{"compound": "BaSrZr2O6", "space_group": "P4/mmm", "system": "-4.5% biaxial strain in the (001) plane", "method": "PBE", "remark": "doubtful", "hole effective mass (harmonic mean over directions) [m_0]": 1.206}
{"compound": "Ti1 W6", "space_group": "Fmmm", "method": "EAM (force field)", "remark": "without LO-TO splitting", "highest optical phonon frequency at Γ [cm-1]": 272}